[r²SCAN] Ti4Ni2Ga5 (space group P2/m): volume = 14.8 Å³ per atom
[r²SCAN] AuCdSb (space group F-43m): formation energy = -0.13 eV per atom